Computed values

At the GGA-PBE level, the lithium silver niobium oxide Li$_{2}$AgNbO$_{4}$ in P-6m2 (at 4 GPa) shows a DOS within ~0.2 eV of E$_{F}$ of 0.199 states/eV per atom.
At the LDA level, ordered In$_{0.5}$Ga$_{0.5}$Sb in P3m1 shows a V/N of 30.7 Å^3/atom.